Calculated properties

monoclinic Mg2OSe3 [P21], on the lattice of Mg2S3O | DFT (LDA) | calculated bandgap: 0.97 eV
beta-cristobalite O2Si [I-42d], +3% biaxial strain in the (100) plane | DFT-HSE06 | calculated bandgap: 7.21 eV; vs measured: unstrained O2Si (hexagonal, P3121): band gap 8.9 eV (direct)
trigonal As2B2GaN [P3m1] | HSEsol | calculated bandgap: 0.77 eV
hexagonal titanium aluminum germanide (TiAlGe) [P-62m], on the lattice of ScAlGe | DFT-HSE06 | calculated bandgap: 0.00 eV
tetragonal Zr4CuZn intermetallic [P4/mmm] | DFT-r2SCAN | calculated bandgap: 0.00 eV
orthorhombic F5Rb2Sb [Cmcm] | DFT-HSE06 | calculated bandgap: 6.09 eV
Heusler InMgPd2 | DFT-r2SCAN | calculated bandgap: 0.00 eV
Ag2GaBTe2Se2 [C2] | DFT-HSE06 | calculated bandgap: 1.75 eV
D019 Mg3Y [P63/mmc] | revTPSS | calculated bandgap: 0.00 eV
AlCV2 MAX phase, +4.5% uniaxial strain along [1-100] | DFT-HSE06 | calculated bandgap: 0.00 eV; vs measured: unstrained AlCV2 (MAX phase, P63/mmc): band gap 0 eV (a metal, no gap)
pyrite-type N2Pt, +1.6% biaxial strain in the (001) plane | GW (G₀W₀@r²SCAN) | calculated bandgap: 1.82 eV
rhombohedral CSe2Ta2 [R-3m] | DFT (LDA) | calculated bandgap: 0.00 eV
monoclinic lead cadmium tin sulfide (Pb3CdSn2S6) [C2/m] | DFT-PBEsol | calculated bandgap: 0.21 eV
monoclinic barium iron cobalt oxide (Ba4FeCoO6) [C2/m] | HISS | calculated bandgap: 2.56 eV
hexagonal YCd2 intermetallic [P6/mmm] | DFT (LDA) | calculated bandgap: 0.00 eV
zinc blende AlN | PBE0 | calculated bandgap: 5.29 eV; vs measured: band gap 5.34 eV (zinc blende, indirect)
monoclinic Ag3As2O8Sc [C2/m], at 6 GPa | DFT-HSE06 (remark: doubtful: two programs disagree under PBEsol) | calculated bandgap: 2.70 eV
Ba2CrSbO6 [Fm-3m], +0.75% biaxial strain in the (111) plane | PBE0 | calculated bandgap: 3.48 eV
orthorhombic ordered BaAuAs0.5P0.5 [Amm2] | HISS | calculated bandgap: 0.00 eV
hexagonal Ni2Ir intermetallic [P-6m2] | DFT-PBEsol | calculated bandgap: 0.00 eV
TiSeTe [P-3m1] | rev-vdW-DF2 | calculated bandgap: 0.00 eV
rhombohedral CMgN2 [R-3m], +2% biaxial strain in the (0001) plane | GW (G₀W₀@PBEsol) | calculated bandgap: 6.05 eV
hexagonal scandium copper aluminum germanide (Sc3CuAl3Ge2) [P-62m] | LAK | calculated bandgap: 0.00 eV
Cd4S3Se [P3m1] | DFT-PBEsol | calculated bandgap: 0.69 eV
monoclinic CaCdI2O2Pb [Cm] | DFT-PBEsol | calculated bandgap: 2.58 eV
Na2PbGeTe2Se2 [Fmm2] | DFT-HSE06 | calculated bandgap: 1.50 eV
tetragonal beryllium lead nitride (BePbN2) [I-42d] | DFT (LDA) | calculated bandgap: 0.22 eV
Mg6HgS6Se [R3m] | DFT-HSE06 | calculated bandgap: 2.23 eV
tetragonal ordered CdS0.25Se0.25Te0.5 [P-42m], +2.25% shear strain between [001] and [100] | DFT-HSE06 | calculated bandgap: 1.31 eV
HfRhNiCu [Pmmm], -0.8% biaxial strain in the (001) plane | GAM | calculated bandgap: 0.00 eV
cubic lead oxide (PbO2) [Fm-3m] | DFT-PBEsol | calculated bandgap: 0.00 eV; vs measured: PbO2 (β, P42/mnm): optical gap 1.7 eV
Sn7Si [R3m] | optB88-vdW | calculated bandgap: 0.00 eV